Computed values

adsorbate-free W(100), one impact of a neutral 8 eV He atom, 0° off-normal, 0 K slab, initial line of flight 1.16 and 1.63 Å from two W atoms of the top layer, depth z positive into the slab from the outermost host atom by r2SCAN molecular dynamics (remark: one trajectory, not a mean) => rise in potential energy 0.7 fs into the simulation 0.04 eV, rise in potential energy 4 fs into the simulation 0.17 eV, rise in potential energy 7.4 fs into the simulation 0.50 eV, rise in potential energy 10.9 fs into the simulation 1.49 eV, rise in potential energy 15.9 fs into the simulation 5.71 eV, rise in potential energy 21.1 fs into the simulation 6.92 eV